Calculated properties

Ga$_{2}$Al$_{3}$As$_{2}$Sb$_{3}$ [R3m, No. 160]
functional: TPSS
remark: doubtful: it includes the strain energy of another functional's geometry
ΔH$_{f}$: -0.2 eV per atom

GdOs$_{2}$Si$_{2}$ [I4/mmm, No. 139]
functional: PET-OMat-S (machine-learned potential)
ΔH$_{f}$: -0.7 eV per atom